Compound, Space group, Case, Functional, Result
ordered YSb0.2P0.8, R-3m, -, PBEsol with spin–orbit coupling, plasma energy 2.5 eV; root mean square Fermi speed 0.57 ×10⁶ m/s; states of both spins at Fermi level 0.17 per eV per atom; electron phonon coupling lambda 0.17; transport electron phonon coupling 0.19; phonon energy below which half of the transport coupling lies 18 meV
Fe3Ga4, C2/m, at 600 K, r2SCAN, cubic forces at classical thermal displacements percent of harmonic 25; four phonon percent of heat carrying phonons scattering 13; tunnelling percent of conductivity 40
MgIr3Si7, R-3c, -, r2SCAN, percent change of axes for 1 percent of volume (a) 0.33; percent change of axes for 1 percent of volume (c) 0.33
RbTaCl6, C2/c, evaluated at temperature T = 300 K, r2SCAN+rVV10, lattice thermal conductivity 0.45 W/(m K); isotopically pure lattice thermal conductivity 0.45 W/(m K); lattice thermal conductivity in 100 nm grains 0.42 W/(m K); lattice thermal diffusivity 0.31 mm²/s; isochoric heat capacity 1.45 MJ/(m³ K); heat capacity weighted anharmonic linewidth percent of frequency 5.8